Calculated properties

[r2SCAN+rVV10] Sm3GaO6 (Cmc21): ρ = 7.26 g cm⁻³, formation energy with respect to competing phases = -14 meV/atom
[DFT-r2SCAN] Nb2Si (I4/mcm): ρ = 7.26 g cm⁻³, formation energy with respect to competing phases = 25 meV/atom, cohesive energy = 6.47 eV per atom, density of states at the Fermi energy = 0.60 per eV per atom
[DFT-r2SCAN] SrTm2O4 (Pnma): ρ = 8.31 g cm⁻³, formation energy with respect to competing phases = -20 meV/atom
[r2SCAN+rVV10] ordered Ba0.5Ca0.5Br2 (P2/c): ρ = 3.96 g cm⁻³, formation energy with respect to competing phases = 27 meV/atom, cohesive energy = 4.13 eV per atom
[DFT-r2SCAN] PuB2C (R-3m): ρ = 10.04 g cm⁻³, formation energy with respect to competing phases = -16 meV/atom, cohesive energy = 6.32 eV per atom, density of states at the Fermi energy = 0.63 per eV per atom
[DFT-r2SCAN] spinel MgRh2O4 (Fd-3m): ρ = 6.26 g cm⁻³, formation energy with respect to competing phases = -8 meV/atom, cohesive energy = 4.92 eV per atom
[DFT-r2SCAN] ErWC2 (Pnma): ρ = 12.25 g cm⁻³, formation energy with respect to competing phases = -5 meV/atom, density of states at the Fermi energy = 0.28 per eV per atom
[r2SCAN+rVV10] ScTeSe (Cmcm): ρ = 5.26 g cm⁻³, formation energy with respect to competing phases = 68 meV/atom, cohesive energy = 4.57 eV per atom, density of states at the Fermi energy = 0.20 per eV per atom
[DFT-r2SCAN] Y4HfN5 (I4/m): ρ = 7.23 g cm⁻³, formation energy with respect to competing phases = 12 meV/atom, cohesive energy = 6.65 eV per atom, density of states at the Fermi energy = 0.14 per eV per atom
[DFT-r2SCAN] Sr2Ag2NiO2Se2 (I4/mmm): ρ = 6.52 g cm⁻³, formation energy with respect to competing phases = 22 meV/atom, cohesive energy = 4.24 eV per atom
[r2SCAN+rVV10] NaInSi2O6 (C2/c): ρ = 4.18 g cm⁻³, formation energy with respect to competing phases = -28 meV/atom, cohesive energy = 5.74 eV per atom [expt.: density = 4.13 g/cm³ (pyroxene, calculated from X-ray cell)]
[vdW-DF3-opt2] Mg2In2Se4S (P-3m1): ρ = 4.62 g cm⁻³, formation energy with respect to competing phases = 36 meV/atom
[DFT-r2SCAN] chalcopyrite CuBSe2 (I-42d): ρ = 5.71 g cm⁻³, formation energy with respect to competing phases = 42 meV/atom, cohesive energy = 3.97 eV per atom
[DFT-r2SCAN] Fe13Ge2 (P-1): ρ = 8.07 g cm⁻³, formation energy with respect to competing phases = 11 meV/atom, cohesive energy = 4.61 eV per atom, density of states at the Fermi energy = 0.51 per eV per atom
[DFT-r2SCAN] BaIn2Al2 (I4/mmm): ρ = 5.25 g cm⁻³, formation energy with respect to competing phases = 7 meV/atom, cohesive energy = 3.19 eV per atom, density of states at the Fermi energy = 0.20 per eV per atom
[DFT-r2SCAN] La5AsTe4 (Immm): ρ = 6.38 g cm⁻³, formation energy with respect to competing phases = 15 meV/atom, cohesive energy = 5.01 eV per atom, density of states at the Fermi energy = 0.61 per eV per atom
[r2SCAN+U] TiNb3O6 (R-3): ρ = 5.36 g cm⁻³, formation energy with respect to competing phases = -42 meV/atom
[DFT-r2SCAN] La3NS3 (Pnma): ρ = 5.14 g cm⁻³, formation energy with respect to competing phases = -24 meV/atom, cohesive energy = 5.97 eV per atom
[DFT-r2SCAN] MoNi4 (I4/m): ρ = 9.72 g cm⁻³, formation energy with respect to competing phases = 6 meV/atom, cohesive energy = 4.87 eV per atom, density of states at the Fermi energy = 1.06 per eV per atom
[DFT-r2SCAN] Zr3BN (Cmcm): ρ = 6.59 g cm⁻³, formation energy with respect to competing phases = 74 meV/atom, cohesive energy = 6.67 eV per atom, density of states at the Fermi energy = 0.53 per eV per atom
[DFT-r2SCAN] K2NiF4-type Ba2SnO4: ρ = 6.60 g cm⁻³, formation energy with respect to competing phases = -30 meV/atom, cohesive energy = 5.28 eV per atom [expt.: Ba2SnO4 (I4/mmm): density = 6.4 g/cm³ (nanostructure, experimental, nanocrystalline powder, hydrostatic in toluene)]
[DFT-r2SCAN] Y3Zr2N4 (C2/m): ρ = 6.13 g cm⁻³, formation energy with respect to competing phases = 66 meV/atom, cohesive energy = 6.47 eV per atom, density of states at the Fermi energy = 0.32 per eV per atom
[HSE06+D3] HgTe (F-43m): ρ = 8.14 g cm⁻³, formation energy with respect to competing phases = -195 meV/atom [expt.: density = 8.081 g/cm³ (single crystal, 290 K)]
[DFT-r2SCAN] Sr3(BO3)As (P6_3/mmc): ρ = 4.19 g cm⁻³, formation energy with respect to competing phases = -52 meV/atom, cohesive energy = 5.47 eV per atom
[r2SCAN+U] Cr5O12 (Pbcn): ρ = 3.71 g cm⁻³, formation energy with respect to competing phases = 15 meV/atom
[DFT-r2SCAN] KSc2F7 (Cmmm): ρ = 3.12 g cm⁻³, formation energy with respect to competing phases = -25 meV/atom, cohesive energy = 5.55 eV per atom
[r2SCAN+U] NiSnF4 (P-1): ρ = 5.24 g cm⁻³, formation energy with respect to competing phases = 22 meV/atom
[DFT-r2SCAN] B27-TiB: ρ = 4.60 g cm⁻³, formation energy with respect to competing phases = -19 meV/atom, cohesive energy = 6.33 eV per atom, density of states at the Fermi energy = 0.45 per eV per atom [expt.: density = 4.5 g/cm³, cohesive energy = 279 kcal/mol (298 K)]
[DFT-r2SCAN] Sr3MoO6 (R-3): ρ = 4.74 g cm⁻³, formation energy with respect to competing phases = 27 meV/atom, cohesive energy = 5.65 eV per atom
[r2SCAN+rVV10] SbPO4 (P2_1/m): ρ = 4.46 g cm⁻³, formation energy with respect to competing phases = -73 meV/atom, cohesive energy = 5.02 eV per atom [expt.: density = 4.45 g/cm³ (X-ray density)]
[r2SCAN+rVV10] TaFeSi (Pnma): ρ = 10.84 g cm⁻³, formation energy with respect to competing phases = -64 meV/atom, cohesive energy = 6.57 eV per atom, density of states at the Fermi energy = 0.57 per eV per atom
[DFT-r2SCAN] Sr2Fe3O8 (P-1): ρ = 4.75 g cm⁻³, formation energy with respect to competing phases = 26 meV/atom, cohesive energy = 5.16 eV per atom